| Formula | System | Theory | Remark | Average scandium Born charge along a [e] | avg. Sc Born effective charge (BEC, bb component) [e] | Born effective charge along c averaged over all Sc ions [e] | Average oxygen Born charge along a [e] | avg. O Born effective charge (BEC, bb component) [e] | Born effective charge along c averaged over all O ions [e] |
|---|---|---|---|---|---|---|---|---|---|
| perovskite-phase CaTiO3 with 1 scandium substituted for titanium and 1 hydrogen interstitial for every 8 formula units | lowest-energy config. found, stress = 0, SG P1, pseudocubic a ≤ b ≤ c | PBEsol on r2SCAN+rVV10 geometries | not checked against measurements | 4.96 | 4.62 | 4.89 | -2.98 | -2.83 | -2.85 |